Simulation summary

RPA@r2SCAN predicts that trigonal MoSiN<sub>2</sub> (space group P3m1, #156) has a formation energy of -0.62 eV/atom.
HSE12s gives trigonal MoRuIrO<sub>6</sub> (space group P3m1, #156) ((0001)-plane biaxial strain: +0.5%) a magnetic moment of 0.16 μB/atom.
DFT-PBEsol gives rhombohedral MgCdO<sub>2</sub> (space group R3m, #160) a transverse speed of sound in a polycrystal of 2.368 km/s and an elastic Debye temperature of 330.9 K.
DFT (r2SCAN) predicts that tetragonal Mg<sub>2</sub>ZnCdO<sub>4</sub> (space group I-4, #82) has a static dielectric constant of 7.4.
MACE-MPA-0 (machine-learned potential) gives orthorhombic Ba<sub>2</sub>CdS<sub>3</sub> (space group Immm, #71) a formation energy of -1.48 eV/atom.
DFT (LDA) predicts that tetragonal NbTiSi (space group I4/mmm, #139) has a density of states within about 0.4 eV of the Fermi level of 0.666 states/eV per atom.
rVV10 predicts that HfZrSe2Te2 (space group Cm) (+3% biaxial strain in the (100) plane) has an energy relative to the unstrained cell of 13.89 meV/atom and a mean in-plane stress, positive in tension of 2.578 GPa.
DFT (r2SCAN) predicts that wurtzite-derived Mg<sub>2</sub>SbN<sub>3</sub> (space group Cmc2<sub>1</sub>, #36) has a calculated smallest direct gap of 1.965 eV.
DFT (LDA) predicts that tetragonal ScInAl<sub>2</sub>N<sub>4</sub> (space group P-4m2, #115) ((001)-plane biaxial strain: +1.6%) has a calculated smallest direct gap of 2.092 eV.
rev-vdW-DF2 predicts that tetragonal Ti<sub>2</sub>VB<sub>2</sub> (space group P4/mbm, #127) has a volume of 11.0 Å³/atom.
DFT-PBEsol gives tetragonal Al<sub>6</sub>P<sub>5</sub>As (space group P-4m2, #115) a calculated smallest direct gap of 1.371 eV.
rVV10 gives orthorhombic SiH<sub>3</sub>Br (space group Cmc2<sub>1</sub>, #36) (pressurized to 3 GPa) a lowest optical phonon at the zone centre (negative if imaginary) of 54.13 cm⁻¹.